MS-B86bl gives Cs2BaZnCdS4 in Cm (remark: doubtful: it includes the strain energy of another functional's geometry) a mixing enthalpy with respect to C2/m Cs$_{2}$BaZn$_{2}$S$_{4}$ and C2/m Cs$_{2}$BaCd$_{2}$S$_{4}$ of 9.237 meV/atom.